First-principles data

* orthorhombic NdGdO3 in Pna21: r²SCAN B0 142 GPa
* orthorhombic BAsO3 in P212121: G0W0 with spin-orbit coupling calculated band-gap energy 7.8 eV
* rhombohedral Cu37Ga9Si6 in R3m, wavelength: 633, thickness: 10: r²SCAN minimum principal-axis plasma energy ħω_p,min 3.27 eV, median-to-maximum ratio of the plasma frequencies along the three principal axes 0.96, 633 nm reflectivity 69 %, plasmonic FOM (−Re ε/Im ε) at 633 nm 0.52, perceptual lightness L* 86, CIE a* 0.00
* triclinic TiWO5 in P-1: r²SCAN+U shear modulus 75 GPa, modulus of elasticity in tension 191 GPa
* TlPb2BiAsF5 in P3m1: HSE calculated Eg^dir 1.29 eV
* trigonal MgHfV2N4 in P-3m1: r²SCAN V/N 10 Å^3/atom
* tetragonal PtPaSe in P4/nmm, (001) surface plane: DFT-LDA electron work function 4.5 eV
* monoclinic Be2VN3 in Cc: r²SCAN ΔHf -1.1 eV atom⁻¹